formula & system & method & remark & stable charge with the Fermi level at the VBM of SnO [e] & stable charge with the Fermi level at the CBM of SnO [e] \\
\hline
O vacancy near the a-Al₂O₃/SnO(001) interface & layer: amorphous Al₂O₃, distance from interface 2: 2.6 Å, bonded atoms: 3 Al & HSE06+D3(BJ) & one site in one model; shallow levels aren't counted; a lower structure may be missing & 2 & 0.00 \\